Calculated properties

CsIBr (C2/m), C2/m ordered phase, 100% dissimilar pairs by MACE-MPA-0 (machine-learned potential) → modulus of rigidity (Hill average) 2.90 GPa, E_Hill 7.61 GPa, ω_max(Γ) of the simulation cell 196.4 cm⁻¹, energy difference ΔE with respect to the Cm arrangement having 100% dissimilar-atom pairs -10.22 meV/atom, Hill-averaged Poisson ratio 0.311, polycrystalline longitudinal elastic wave velocity v_l 1.756 km/s
Sr3Fe2O4I2 (I4/mmm) by r²SCAN+rVV10 → mean atomic volume 19.4 A^3/atom
Y3CuO (P4/mbm) by r2SCAN meta-GGA → enthalpy of formation -1.30 eV/atom
Fe2Ru9Au (P4/mmm) by PBEsol+SOC → total magnetic moment per atom 0.10 Bohr magnetons per atom